Calculated properties

## pristine NiSi(010) in the Pnma setting with b as the smallest lattice parameter, Ni atom (in C3NiO3; bonded to 3 C, and to Si and 2 Ni of the surface) of reacted Ni(CO)4 (split into C3NiO3 (on Ni and Si) and CO (on Ni)), coverage 0.89 per nm²
r2SCAN ΔSCF on r2SCAN+rVV10 geometries results
remark: its lab check passed, but had no case like this; the thin slab distorts; the surface is metastable, as it has a lower form; its calibration, in a metal, may not carry over; other products may be lower; less sure for a transition metal in a compound
Ni 2p3/2 binding energy (referenced to the Fermi level, calibrated to one measured line): 854.19 eV